When a Re_Si center in 4H-CSi (4H polytype, charge +2, spin 1/2, on the quasi-cubic site of Si, about C1 symmetry, nucleus: Re with 4 C at 1.94 to 1.95 Å, part of the defect and with the most spin) is calculated with PBEsol on HSE06 geometries (remark: transition-metal guests' couplings missed their lab check; the orbital term is left out, and may be large), the anisotropic ¹⁸⁷Re hyperfine constant b (A∥ = a + 2b) is -148 MHz.